Relaxed structures from a DFT study of an O vacancy near the interface of Al2O3 on Si(001)

They can include metastable forms and reference structures, such as a clean host or a free molecule. Learned potentials proposed many of the starting structures, and made any amorphous part.

A periodic cell (Al54H4O92Si104, charge +2), relaxed in HSE06:
254
Lattice="10.8885 0 0 0 10.8885 0 0.0498 0.3116 31.9149" pbc="T T T"
O 1.823 4.299 0.085
O 4.117 7.07 0.103
Si 8.453 2.592 0.545
Si 6.057 10.54 0.52
Si 0.49 5.317 0.612
Si 5.203 5.92 0.574
Si 7.782 8.847 0.636
Si 10.779 0.428 0.689
Si 3.167 8.272 0.705
Si 2.837 3.097 0.821
Si 9.665 4.212 1.816
Si 6.89 7.029 1.835
Si 6.963 1.39 1.885
Si 1.525 7.027 1.868
Si 9.552 9.728 1.907
Si 1.511 1.548 1.975
Si 4.398 9.712 2.006
Si 4.261 4.37 2.086
Si 8.31 5.645 3.139
Si 5.644 2.866 3.231
Si 0.104 8.351 3.192
Si 2.927 0.17 3.255
Si 0.101 2.9 3.303
Si 8.291 0.17 3.376
Si 2.807 5.673 3.361
Si 5.629 8.305 3.377
Si 4.239 1.557 4.62
Si 6.987 4.264 4.563
Si 9.644 6.984 4.572
Si 1.5 9.701 4.566
Si 9.653 1.551 4.679
Si 1.457 4.272 4.661
Si 4.202 7.001 4.691
Si 6.957 9.675 4.719
Si 0.154 0.166 5.959
Si 5.565 0.18 6.005
Si 2.848 2.897 5.973
Si 8.293 2.926 5.997
Si 0.095 5.639 5.983
Si 5.59 5.596 5.951
Si 8.323 8.311 6.013
Si 2.827 8.364 5.992
Si 1.489 1.527 7.337
Si 6.927 1.552 7.349
Si 4.215 4.259 7.312
Si 1.474 6.993 7.34
Si 6.928 6.956 7.342
Si 9.682 9.704 7.328
Si 9.644 4.276 7.357
Si 4.186 9.712 7.352
Si 2.823 0.164 8.709
Si 8.305 0.171 8.677
Si 0.11 2.885 8.688
Si 5.546 2.909 8.686
Si 2.854 5.617 8.669
Si 8.28 5.616 8.714
Si 5.555 8.332 8.684
Si 0.125 8.355 8.697
Si 4.187 1.537 10.025
Si 1.481 4.255 10.018
Si 9.637 7.011 10.038
Si 6.934 9.696 10.027
Si 9.633 1.529 10.073
Si 6.909 4.254 10.053
Si 4.202 6.969 10.055
Si 1.458 9.699 10.082
Si 5.581 0.2 11.35
Si 0.113 5.635 11.346
Si 2.809 2.868 11.373
Si 8.228 2.873 11.415
Si 5.593 5.634 11.42
Si 2.821 8.316 11.404
Si 8.272 8.341 11.417
Si 0.084 0.158 11.454
Si 4.222 4.201 12.672
Si 9.592 4.309 12.665
Si 4.233 9.715 12.656
Si 1.451 1.541 12.781
Si 6.876 1.512 12.82
Si 1.445 6.95 12.759
Si 6.957 6.987 12.825
Si 9.573 9.703 12.826
Si 2.896 0.136 14.037
Si 10.878 2.953 14.016
Si 2.877 5.529 13.985
Si 0.042 8.289 14.125
Si 5.572 8.433 14.07
Si 8.187 0.16 14.239
Si 5.497 2.895 14.155
Si 8.324 5.58 14.18
Si 4.217 6.967 15.238
Si 1.469 4.203 15.316
Si 1.49 9.679 15.327
Si 4.111 1.528 15.535
Si 9.536 1.663 15.477
Si 6.892 4.223 15.518
Si 9.644 6.946 15.619
Si 6.796 9.705 15.674
Si 0.498 0.603 16.358
Si 2.14 2.309 16.544
Si 5.765 5.93 16.644
Si 2.715 8.126 16.559
Si 0.552 5.81 16.709
Si 8.037 8.12 16.938
Si 5.595 0.467 17.025
Si 8.003 2.726 17.007
O 1.598 7.024 17.08
O 6.909 6.956 17.275
O 6.989 1.391 17.459
H 0.165 0.364 17.799
H 5.006 5.365 17.777
O 3.61 8.673 17.773
O 2.013 2.38 18.217
O 0.493 5.048 18.165
O 8.667 8.773 18.265
O 8.334 3.283 18.471
O 5.131 0.487 18.641
Al 1.56 0.821 19.243
O 1.456 10.001 19.241
Al 7.023 0.916 19.313
Al 0.935 3.563 19.273
Al 3.664 8.192 19.416
O 8.76 0.606 19.62
Al 1.056 5.995 19.742
O 5.336 7.471 19.689
O 2.336 4.585 19.816
Al 8.627 9.615 19.799
O 0.331 1.948 19.875
O 5.309 4.651 19.851
O 7.877 5.489 19.959
O 2.173 7.422 19.962
O 6.861 10.122 19.979
Al 7.705 3.664 20.132
O 10.63 7.193 20.11
Al 6.211 6.046 20.165
Al 4.417 0.228 20.3
O 6.575 2.262 20.329
Al 0.795 8.758 20.279
O 2.876 1.05 20.437
O 10.878 4.641 20.443
O 4.247 9.42 20.545
Al 3.838 4.416 20.645
Al 9.073 6.589 20.715
Al 5.984 8.791 20.723
Al 9.81 1.407 20.77
O 10.116 9.676 20.761
O 7.972 8.045 20.909
O 9.039 2.989 21.241
O 4.089 3.019 21.702
O 5.157 0.693 21.884
O 6.099 6.406 21.922
Al 2.807 1.827 22.014
O 1.306 9.137 22.039
Al 5.813 2.442 22.074
Al 10.311 4.318 22.054
O 3.391 5.524 22.087
O 6.919 3.945 22.167
O 1.458 3.037 22.274
O 9.081 5.696 22.333
O 10.415 0.761 22.361
O 6.238 9.102 22.447
Al 10.537 9.796 22.532
Al 7.933 8.395 22.746
Al 2.135 4.569 22.913
O 0.65 5.445 22.893
Al 4.651 6.443 22.882
O 9.74 8.149 22.898
O 7.249 1.549 23.009
Al 6.488 10.811 22.964
Al 8.241 3.003 23.078
Al 7.115 5.465 23.183
O 2.097 0.846 23.293
Al 2.307 8.559 23.306
Al 0.444 1.944 23.383
O 8.158 10.088 23.45
O 10 3.17 23.458
O 3.974 7.953 23.465
Al 10.569 6.75 23.591
O 7.462 7.145 23.979
O 5.236 2.695 24.067
O 5.379 5.52 24.179
O 2.909 3.933 24.332
O 1.158 7.659 24.276
O 7.861 4.29 24.437
O 10.677 9.963 24.477
O 5.423 10.657 24.524
Al 4.544 9.116 24.746
Al 4.589 4.137 24.828
O 2.762 9.609 24.786
Al 8.991 10.251 24.963
Al 2.025 0.468 25.062
Al 4.984 1.368 25.127
O 0.888 1.978 25.148
O 10.044 6.153 25.182
Al 7.17 7.619 25.619
Al 0.897 8.895 25.554
O 3.342 1.483 25.707
Al 2.168 3.065 25.74
Al 8.723 5.111 25.678
O 5.493 8.253 26.033
O 8.27 8.962 25.956
O 8.595 0.534 26.245
O 1.653 4.923 26.179
O 1.184 10.453 26.455
O 5.915 1.937 26.559
O 4.181 4.099 26.637
Al 0.241 5.856 26.613
O 7.629 6.201 26.593
O 9.835 4.421 26.913
O 0.597 7.678 26.865
Al 7.438 1.402 27.188
O 2.183 2.89 27.594
Al 8.187 9.784 27.578
Al 4.936 2.885 27.7
Al 2.47 4.667 27.692
Al 5.508 8.267 27.917
Al 0.362 10.949 27.884
Al 9.768 3.067 27.997
O 8.041 2.745 28.124
O 9.911 9.765 28.064
O 7.287 8.395 28.231
Al 7.675 6.653 28.344
O 7.004 11.003 28.29
Al 10.728 8.195 28.393
O 10.527 1.553 28.463
O 5.651 6.611 28.512
O 0.863 5.293 28.559
O 9.561 6.924 28.562
O 4.642 9.555 28.572
O 4.312 1.572 28.771
Al 2.554 1.814 28.93
O 5.759 3.858 28.922
O 1.812 11.117 28.962
Al 5.38 10.966 29.211
O 3.232 4.997 29.295
O 8.102 5.304 29.418
Al 7.408 3.708 29.546
Al 4.976 5.359 29.523
Al 9.965 5.451 29.494
O 10.035 3.637 29.657
O 0.841 8.615 29.666
O 1.597 2.81 30.115
Al 10.84 2.076 30.234
Al 1.606 4.679 30.154
Al 1.543 9.991 30.332
O 0.157 5.765 30.906
O 5.693 11.151 30.898
O 0.426 0.378 31.042
O 7.662 3.121 31.119
O 5.595 5.464 31.116
H 8.279 8.778 31.174
O 2.707 9.603 31.489
H 3.646 2.804 31.611
O 9.878 2.001 31.879

A periodic cell (Al54H4O92Si104, charge +1, net moment 1 μB), relaxed in HSE06:
254
Lattice="10.8885 0 0 0 10.8885 0 0.0498 0.3116 31.9149" pbc="T T T"
O 1.454 4.257 0.091
O 4.04 7.105 0.113
Si 5.105 5.932 0.544
Si 6.01 10.474 0.539
Si 8.386 2.609 0.561
Si 0.262 5.328 0.565
Si 10.715 0.476 0.692
Si 2.566 3.204 0.735
Si 3.056 8.267 0.73
Si 7.732 8.801 0.663
Si 1.403 6.987 1.84
Si 6.804 6.997 1.845
Si 6.888 1.371 1.866
Si 9.57 4.2 1.887
Si 9.503 9.729 1.891
Si 1.434 1.573 1.994
Si 4.117 4.359 2.003
Si 4.315 9.699 2.017
Si 5.53 2.865 3.171
Si 8.206 5.62 3.172
Si 0.043 8.345 3.184
Si 2.848 0.174 3.253
Si 0.007 2.886 3.337
Si 2.724 5.681 3.333
Si 8.224 0.164 3.363
Si 5.549 8.289 3.382
Si 4.166 1.561 4.608
Si 6.867 4.244 4.558
Si 9.565 6.984 4.566
Si 1.424 9.697 4.566
Si 9.574 1.529 4.698
Si 1.39 4.272 4.653
Si 4.118 6.983 4.689
Si 6.891 9.665 4.709
Si 0.081 0.152 5.972
Si 5.5 0.18 5.991
Si 2.778 2.898 5.971
Si 8.201 2.916 5.989
Si 0.028 5.639 5.975
Si 5.503 5.586 5.958
Si 8.255 8.308 6.016
Si 2.756 8.36 5.989
Si 1.424 1.523 7.335
Si 4.141 4.25 7.325
Si 9.571 4.27 7.342
Si 6.858 6.946 7.338
Si 1.406 6.988 7.342
Si 4.123 9.707 7.344
Si 9.616 9.692 7.341
Si 6.858 1.542 7.355
Si 2.766 0.162 8.706
Si 8.244 0.168 8.686
Si 0.044 2.884 8.683
Si 5.484 2.904 8.693
Si 2.786 5.614 8.678
Si 8.219 5.611 8.71
Si 0.064 8.347 8.707
Si 5.493 8.328 8.683
Si 4.13 1.531 10.03
Si 1.416 4.249 10.025
Si 9.578 7.001 10.043
Si 6.877 9.688 10.032
Si 9.581 1.527 10.08
Si 6.856 4.248 10.056
Si 4.145 6.963 10.06
Si 1.406 9.695 10.084
Si 5.53 0.198 11.353
Si 2.756 2.865 11.379
Si 8.181 2.875 11.426
Si 0.056 5.632 11.356
Si 5.545 5.63 11.426
Si 2.769 8.315 11.411
Si 8.221 8.337 11.425
Si 0.041 0.158 11.46
Si 4.177 4.193 12.679
Si 9.545 4.309 12.685
Si 4.187 9.713 12.661
Si 1.413 1.534 12.797
Si 6.834 1.504 12.824
Si 1.392 6.948 12.767
Si 6.911 6.981 12.836
Si 9.534 9.697 12.831
Si 10.844 2.954 14.026
Si 2.836 5.534 13.986
Si 10.886 8.289 14.145
Si 5.53 8.436 14.075
Si 2.863 11.015 14.057
Si 8.159 0.16 14.244
Si 5.458 2.884 14.162
Si 8.283 5.586 14.206
Si 4.167 6.979 15.241
Si 1.443 4.203 15.323
Si 1.451 9.674 15.349
Si 9.508 1.664 15.486
Si 6.85 4.212 15.528
Si 4.1 1.504 15.56
Si 9.605 6.955 15.658
Si 6.777 9.694 15.675
Si 0.468 0.607 16.376
Si 2.128 2.302 16.542
Si 5.712 5.924 16.628
Si 2.68 8.131 16.592
Si 0.524 5.808 16.718
Si 5.615 0.443 17.046
Si 7.985 2.729 17.018
Si 7.981 8.12 16.989
O 1.575 7.015 17.13
O 6.86 6.935 17.286
O 6.992 1.384 17.486
H 4.922 5.379 17.748
H 0.155 0.373 17.823
O 3.585 8.698 17.792
O 2.035 2.367 18.216
O 0.45 5.035 18.165
O 8.526 8.794 18.349
O 8.337 3.307 18.466
O 5.215 0.383 18.686
Al 1.593 0.829 19.26
Al 0.976 3.58 19.262
O 1.475 10.011 19.273
Al 7.036 0.9 19.359
Al 3.695 8.23 19.438
O 8.78 0.604 19.641
O 5.392 7.56 19.634
O 2.406 4.616 19.687
Al 1.103 6.028 19.7
O 5.367 4.684 19.792
O 0.372 1.968 19.888
O 7.916 5.553 19.875
Al 8.627 9.632 19.894
Al 6.249 6.104 20.042
O 2.208 7.445 19.983
Al 7.706 3.713 20.128
O 10.655 7.221 20.078
O 6.59 2.285 20.299
Al 0.829 8.775 20.332
O 6.882 10.177 20.276
Al 4.469 11.08 20.349
O 2.932 1.041 20.431
O 0.11 4.676 20.472
Al 3.881 4.418 20.56
Al 9.102 6.614 20.687
O 4.265 9.393 20.655
Al 9.843 1.442 20.784
O 10.144 9.688 20.807
Al 6.001 8.729 20.89
O 8.013 8.087 20.991
O 9.088 3.038 21.205
O 4.144 3.035 21.628
O 6.137 6.523 21.803
O 5.205 0.714 21.901
Al 2.853 1.872 21.983
Al 5.863 2.47 22.034
O 3.437 5.507 21.991
O 6.956 3.995 22.062
Al 10.377 4.403 22.061
O 1.336 9.171 22.091
O 9.065 5.677 22.244
O 1.543 3.111 22.275
O 10.482 0.826 22.378
Al 10.567 9.852 22.572
O 6.198 9.09 22.678
Al 4.681 6.449 22.763
Al 8.064 8.388 22.8
O 7.368 1.605 22.911
Al 2.196 4.633 22.9
O 0.725 5.545 22.907
Al 6.62 10.883 22.888
Al 8.323 3.068 22.997
O 9.857 8.134 22.961
Al 7.203 5.511 23.08
O 2.123 0.933 23.275
O 8.306 10.134 23.278
Al 0.537 2.013 23.418
O 10.086 3.234 23.433
O 3.975 7.907 23.355
Al 2.408 8.715 23.371
Al 10.779 6.851 23.726
O 5.309 2.683 23.939
O 7.576 7.118 23.941
O 5.486 5.527 23.999
O 7.927 4.311 24.334
O 2.973 4.108 24.373
O 1.283 7.821 24.41
Al 4.866 9.167 24.384
O 10.668 10.034 24.509
O 5.717 10.768 24.508
O 3.139 9.838 24.578
Al 4.733 4.146 24.654
Al 8.978 10.359 24.885
Al 2.217 0.512 25.032
Al 5.121 1.404 25.088
O 1.048 2.082 25.194
O 10.221 6.106 25.229
Al 8.835 5.065 25.598
Al 7.287 7.61 25.589
O 3.48 1.601 25.665
Al 0.73 8.93 25.674
Al 2.327 3.17 25.827
O 5.613 8.266 25.806
O 8.375 8.987 25.804
O 8.526 0.577 26.184
O 4.484 4.235 26.43
O 1.323 10.466 26.398
O 1.84 4.918 26.514
O 7.735 6.154 26.493
O 5.901 1.991 26.566
O 9.865 4.277 26.814
Al 0.278 5.798 26.803
Al 3.452 5.643 26.976
O 0.529 7.685 26.953
Al 7.385 1.398 27.208
Al 8.202 9.782 27.447
O 2.696 2.901 27.688
Al 4.746 2.857 27.666
Al 5.478 8.222 27.671
Al 0.403 10.978 27.818
O 7.269 8.354 27.946
O 9.941 9.795 27.927
Al 9.678 3.078 28.05
O 7.982 2.688 28.195
Al 7.665 6.615 28.249
O 5.696 6.568 28.332
O 7.038 10.935 28.256
O 10.595 1.605 28.386
Al 10.627 8.193 28.475
O 4.679 9.458 28.485
O 0.527 5.373 28.6
O 9.415 6.984 28.643
O 4.422 1.403 28.784
Al 1.877 4.261 28.788
O 3.333 5.281 28.776
O 5.615 3.804 28.928
O 1.816 11.024 28.941
Al 2.698 1.626 28.965
Al 5.441 10.823 29.193
O 8.008 5.229 29.305
Al 4.984 5.405 29.431
Al 7.28 3.671 29.554
Al 9.863 5.491 29.65
O 9.981 3.621 29.706
O 0.654 8.66 29.784
O 1.657 2.796 29.872
Al 10.88 2.16 30.231
Al 1.452 10 30.379
O 5.706 11.002 30.888
O 0.441 0.487 31.041
O 5.504 5.545 31.044
O 7.567 3.172 31.154
O 10.372 6.081 31.184
H 8.196 8.747 31.189
O 2.636 9.626 31.515
H 3.403 2.877 31.556
O 9.817 2.03 31.883

A periodic cell (Al54H4O92Si104, charge +1, net moment 1 μB), relaxed in HSE06:
254
Lattice="10.8885 0 0 0 10.8885 0 0.0498 0.3116 31.9149" pbc="T T T"
O 1.436 4.256 0.095
O 4.053 7.137 0.106
Si 5.136 5.973 0.517
Si 8.388 2.629 0.572
Si 0.259 5.336 0.566
Si 6.036 10.474 0.564
Si 10.709 0.479 0.7
Si 2.565 3.209 0.706
Si 3.069 8.29 0.74
Si 7.758 8.809 0.679
Si 1.414 6.997 1.83
Si 6.824 7.008 1.849
Si 6.903 1.381 1.875
Si 9.58 4.209 1.897
Si 9.518 9.739 1.91
Si 1.447 1.578 1.979
Si 4.139 4.369 1.952
Si 4.333 9.707 2.031
Si 2.86 0.187 3.25
Si 5.539 2.882 3.156
Si 8.218 5.628 3.176
Si 0.063 8.352 3.186
Si 0.027 2.892 3.332
Si 2.749 5.684 3.304
Si 8.238 0.176 3.372
Si 5.569 8.296 3.389
Si 4.18 1.576 4.598
Si 1.415 4.282 4.637
Si 6.877 4.252 4.552
Si 9.581 6.994 4.563
Si 1.442 9.706 4.563
Si 9.595 1.54 4.697
Si 4.133 6.984 4.678
Si 6.908 9.675 4.713
Si 0.1 0.16 5.968
Si 5.514 0.194 5.982
Si 2.796 2.91 5.963
Si 8.217 2.926 5.981
Si 0.05 5.647 5.962
Si 5.518 5.593 5.953
Si 8.274 8.317 6.013
Si 2.775 8.365 5.978
Si 1.443 1.532 7.326
Si 6.875 1.551 7.345
Si 4.158 4.258 7.319
Si 9.59 4.279 7.329
Si 1.425 6.996 7.331
Si 6.877 6.955 7.33
Si 4.141 9.716 7.332
Si 9.635 9.7 7.336
Si 2.784 0.17 8.695
Si 8.261 0.175 8.674
Si 0.062 2.894 8.671
Si 5.503 2.912 8.683
Si 2.805 5.624 8.666
Si 8.24 5.62 8.699
Si 5.513 8.34 8.669
Si 0.085 8.355 8.697
Si 4.15 1.537 10.018
Si 1.436 4.258 10.009
Si 6.876 4.258 10.042
Si 4.166 6.974 10.044
Si 9.6 7.009 10.031
Si 6.895 9.698 10.021
Si 9.598 1.534 10.063
Si 1.425 9.703 10.073
Si 5.549 0.206 11.344
Si 0.08 5.64 11.342
Si 0.056 0.166 11.443
Si 2.776 2.875 11.362
Si 8.199 2.881 11.407
Si 5.564 5.642 11.409
Si 2.794 8.325 11.397
Si 8.241 8.345 11.409
Si 4.197 4.205 12.661
Si 9.567 4.311 12.661
Si 4.209 9.72 12.652
Si 1.429 1.544 12.774
Si 6.851 1.518 12.812
Si 1.422 6.955 12.75
Si 6.932 6.989 12.819
Si 9.549 9.706 12.814
Si 2.878 0.143 14.035
Si 10.863 2.961 14.008
Si 2.859 5.538 13.978
Si 5.478 2.904 14.147
Si 0.025 8.298 14.115
Si 5.556 8.442 14.065
Si 8.17 0.167 14.227
Si 8.305 5.586 14.175
Si 4.202 6.976 15.231
Si 1.459 4.206 15.311
Si 1.471 9.685 15.324
Si 4.105 1.53 15.532
Si 9.529 1.665 15.463
Si 6.879 4.227 15.515
Si 9.637 6.95 15.608
Si 6.791 9.71 15.666
Si 0.485 0.61 16.363
Si 2.134 2.312 16.54
Si 5.763 5.947 16.631
Si 2.702 8.136 16.555
Si 0.546 5.815 16.704
Si 8.047 8.133 16.93
Si 5.6 0.471 17.02
Si 8.012 2.73 16.994
O 1.593 7.028 17.088
O 6.915 6.968 17.263
O 7.005 1.389 17.45
H 0.158 0.38 17.807
H 5.003 5.391 17.766
O 3.597 8.696 17.763
O 2.015 2.387 18.216
O 0.493 5.055 18.162
O 8.696 8.79 18.248
O 8.373 3.278 18.454
O 5.139 0.486 18.631
Al 1.582 0.84 19.256
Al 7.068 0.916 19.297
Al 0.947 3.582 19.275
O 1.463 10.022 19.258
Al 3.691 8.211 19.402
O 8.803 0.616 19.633
O 5.372 7.5 19.626
Al 1.088 6.025 19.723
O 2.356 4.604 19.794
O 5.308 4.671 19.808
Al 8.672 9.62 19.796
O 0.37 1.968 19.911
O 7.902 5.5 19.884
O 6.899 10.12 19.943
O 2.205 7.444 19.971
Al 7.749 3.671 20.123
Al 6.234 6.056 20.08
O 10.659 7.224 20.082
Al 4.446 0.231 20.292
O 6.606 2.274 20.282
Al 0.82 8.783 20.312
O 2.904 1.056 20.445
O 10.906 4.679 20.446
O 4.284 9.422 20.542
Al 3.856 4.429 20.628
Al 9.108 6.579 20.665
Al 6.029 8.788 20.701
Al 9.854 1.4 20.806
O 10.14 9.714 20.805
O 8.047 8.062 20.88
O 9.088 2.997 21.233
O 4.126 3.03 21.678
O 5.219 0.694 21.848
O 6.149 6.457 21.831
Al 2.829 1.859 22.01
Al 5.861 2.442 22.023
O 6.953 3.954 22.088
Al 10.344 4.367 22.059
O 3.436 5.545 22.064
O 1.332 9.171 22.069
O 1.523 3.098 22.308
O 9.051 5.672 22.26
O 10.469 0.801 22.417
O 6.319 9.117 22.416
Al 10.557 9.827 22.589
Al 8.024 8.406 22.711
Al 4.707 6.497 22.809
O 7.325 1.555 22.936
Al 2.18 4.633 22.935
O 0.688 5.51 22.887
O 9.826 8.123 22.915
Al 6.57 10.824 22.924
Al 8.291 3.02 23.034
Al 7.202 5.496 23.079
O 2.117 0.896 23.305
Al 2.363 8.643 23.332
Al 0.507 2.012 23.44
O 4.019 8.006 23.392
O 8.248 10.087 23.431
O 10.053 3.221 23.457
Al 10.715 6.816 23.693
O 7.546 7.16 23.916
O 5.303 2.678 23.977
O 5.477 5.555 24.059
O 7.906 4.309 24.349
O 1.265 7.716 24.343
O 2.958 4.106 24.404
O 10.682 9.945 24.531
O 5.519 10.685 24.471
Al 4.722 4.153 24.682
Al 4.616 9.159 24.669
O 2.865 9.699 24.765
Al 8.997 10.298 25
Al 2.102 0.54 25.082
Al 5.082 1.383 25.095
O 1.028 2.102 25.204
O 10.221 6.087 25.242
Al 7.223 7.615 25.547
Al 8.838 5.043 25.598
Al 0.922 8.921 25.63
O 3.444 1.545 25.654
Al 2.346 3.161 25.854
O 5.563 8.269 25.904
O 8.272 8.984 25.989
O 8.595 0.682 26.128
O 4.49 4.174 26.462
O 7.717 6.174 26.472
O 1.223 10.512 26.454
O 5.87 1.872 26.603
O 1.855 4.824 26.639
O 9.822 4.253 26.829
Al 0.326 5.794 26.794
O 0.623 7.692 26.929
Al 3.62 5.678 27.125
Al 7.405 1.321 27.197
O 2.717 2.795 27.679
Al 4.74 2.802 27.697
Al 5.381 8.169 27.748
Al 8.155 9.588 27.682
Al 0.322 10.96 27.875
Al 9.617 3.043 28.046
O 5.172 6.456 28.082
O 9.902 9.732 28.06
O 7.925 2.642 28.213
Al 7.857 6.579 28.192
O 7.147 8.19 28.194
O 7.046 10.856 28.27
O 10.511 1.573 28.428
Al 10.751 8.161 28.471
O 4.642 9.463 28.518
O 0.5 5.362 28.596
O 9.508 6.976 28.606
Al 1.826 4.195 28.652
O 4.414 1.377 28.852
O 3.26 5.146 28.876
Al 2.677 1.588 28.993
O 5.604 3.788 28.953
O 1.772 10.998 28.965
Al 5.43 10.81 29.229
O 8 5.234 29.269
Al 4.897 5.349 29.458
Al 7.27 3.668 29.559
O 9.929 3.608 29.7
Al 9.899 5.458 29.655
O 1.596 2.772 29.826
O 0.743 8.586 29.816
Al 10.841 2.147 30.23
Al 1.447 9.983 30.407
O 5.748 10.986 30.908
O 0.404 0.46 31.049
O 5.569 5.659 30.984
O 7.56 3.226 31.176
O 10.349 6.078 31.19
H 8.222 8.767 31.202
H 3.376 2.886 31.507
O 2.647 9.675 31.547
O 9.808 2.036 31.887
